Task: estimate the HSE06//r²SCAN+rVV10 result for Ge(111), with one H on each top Ge atom, after replacing 7.2 H per nm² by Br (1.25 nm² cell) (remark: r2SCAN+rVV10 missed its lab check on level shifts).
Answer: shift of the vacuum level from the unmodified surface (against the potential deep in the slab) 1.33 eV

Task: estimate the HSE06//r²SCAN+rVV10 result for initially bare α-Al2O3(1-102), after adsorbing 6.6 HF per nm² (1.22 nm² cell).
Answer: shift of the vacuum level from the unmodified surface (against the potential deep in the slab) 2.16 eV

Task: estimate the r²SCAN+rVV10 result for diamond(100)-(2×1), with one H on each dimer atom, after replacing 11.9 H per nm² by Br (1.01 nm² cell) (remark: a rebuilt layer, which a real surface needn't reach; this method missed its lab check on level shifts).
Answer: shift of the vacuum level from the unmodified surface (against the potential deep in the slab) 2.07 eV

Task: estimate the HSE06//r²SCAN+rVV10 result for the (0001) face of hexagonal La2O3, initially bare, after each of 7.5 O per nm² is replaced by 2 F (1.20 nm² cell) (remark: a rebuilt layer, which a real surface needn't reach).
Answer: shift of the vacuum level from the unmodified surface (against the potential deep in the slab) -0.24 eV

Q: What does r²SCAN+rVV10 give for the surface obtained from the bare (111) face of bixbyite-structured Y2O3 by exchanging 0.5 O per nm² for 2 Br apiece (1.94 nm² cell)?
A: The shift of the vacuum level from the unmodified surface (against the potential deep in the slab) is 0.39 eV.

Q: What does HSE06//r²SCAN+rVV10 give for initially clean rutile GeO2(110) with 3.7 adsorbed HBr molecules per nm² (1.07 nm² cell) (remark: sensitive to the slab's thickness)?
A: The shift of the vacuum level from the unmodified surface (against the potential deep in the slab) is -0.28 eV.

Task: estimate the RPBE//r²SCAN+rVV10 result for Cl-for-H exchanged 4H-SiC(0001) (6.1 per nm²) starting from one H on every top Si (0.98 nm² cell) (remark: on the hexagonally stacked one of this polytype's two terraces; r2SCAN+rVV10 missed its lab check on level shifts).
Answer: shift of the vacuum level from the unmodified surface (against the potential deep in the slab) 0.59 eV

Q: What does HSE06//r²SCAN+rVV10 give for initially clean monoclinic ZrO2(-111) with 10.5 HBr per nm² adsorbed (1.33 nm² cell) (remark: a rebuilt layer, which a real surface needn't reach)?
A: The shift of the vacuum level from the unmodified surface (against the potential deep in the slab) is 0.71 eV.

Task: estimate the RPBE//r²SCAN+rVV10 result for α-quartz SiO2(10-10) with 7.6 vicinal silanols per nm², after adsorbing 6.1 HCl per nm² (1.31 nm² cell).
Answer: shift of the vacuum level from the unmodified surface (against the potential deep in the slab) 0.76 eV

Task: estimate the r²SCAN+rVV10 result for a reconstructed, initially clean β-Si3N4(0001) slab with 3 Br substituted for each of 0.7 N atoms per nm² (1.50 nm² cell) (remark: a rebuilt layer, which a real surface needn't reach).
Answer: shift of the vacuum level from the unmodified surface (against the potential deep in the slab) 0.16 eV

Task: estimate the r²SCAN+rVV10 result for Si(100)-(2×1) surface with every dimer terminated by one H per atom, loaded with 5.1 HF/nm² (1.18 nm² cell) (remark: a rebuilt layer, which a real surface needn't reach; this method missed its lab check on level shifts).
Answer: shift of the vacuum level from the unmodified surface (against the potential deep in the slab) 0.75 eV

Task: estimate the rev-vdW-DF2//r²SCAN+rVV10 result for initially bare GaN(10-10), after adsorbing 8.1 H per nm² (0.99 nm² cell).
Answer: shift of the vacuum level from the unmodified surface (against the potential deep in the slab) -0.14 eV